| crystal | symmetry | case | theory | remark | result | measured |
|---|---|---|---|---|---|---|
| MgCdSn$_2$O$_6$ | R3 | neutral Cd antisite on the Sn site (site 2 of 2), supercell size: 40 atoms | DFT (PBEsol) | - | computed largest energy gap near the Fermi level 1.356 eV; computed energy separation between the highest filled and lowest empty states 0.237 eV | - |
| In$_2$CS | R3m | (11-20) face, 7.7 Å thin film | PBE0 | - | electron affinity 3.84 eV | - |
| Hf$_2$TiS$_6$ | C2/m | neutral missing Hf atom, supercell size: 27 atoms | rev-vdW-DF2 | doubtful: the moment doesn't fit the electron count, so bands are partly filled on this k-mesh | net μ$_{spin}$ per cell 0.649 μB; largest single-site spin moment (m$_{max}$) 0.121 μB | - |
| Ga$_2$Al$_2$SbAs$_3$ | P-4m2 | Ge on the Sb site, site fraction 1/4 | DFT-LDA | doubtful | net μ$_{spin}$ per cell 0.273 μB; largest single-site spin moment (m$_{max}$) 0.114 μB | - |
| Cu$_3$AgBr$_4$ | P-43m | - | PET-MAD-S 1.6 (machine-learned potential) | - | isotropic aggregate V$_S$ 1.105 km/s; elastic-constant Debye temperature T$_D$ 129.2 K | - |
| ScAlO$_3$ | R3c | (11-20) face, 7.5 Å thin film | DFT-LDA | - | surface energy γ 1.81 J/m2 | - |
| m-ZrO$_2$ | - | (0 0 1) face, 10.6 Å thin film | DFT-LDA | - | electron affinity 3.69 eV | ZrO2 (phase not stated): electron affinity = 2.07 eV |
| Mg$_2$ZnCl$_6$ | C2/m | sheet, 2-layer | DFT-LDA | - | hole effective mass m$_h$* harmonically averaged over directions 2.290 m0 | - |
| HfZrSi2O8 | I-4 | neutral Si vacancy (site 1 of 2), 24-atom cell | DFT (PBE) | - | computed largest energy gap near the Fermi level 3.704 eV; computed energy separation between the highest filled and lowest empty states 0.513 eV | - |
| HfPtS$_4$ | P2/m | sheet, 3-layer | HSE06@PBE | - | electron affinity 4.95 eV | - |
| FeCo$_4$ | I4/mmm | (1 1 0) face, 3.5 Å thin film | revPBE | doubtful: it includes the strain energy of another functional's geometry | surface energy γ 2.52 J/m2 | - |
| MoSeTe | Pm | sheet, 1 layer | PBE+D3(BJ) | doubtful | E$_{vac}$ − E$_F$ 4.62 eV | - |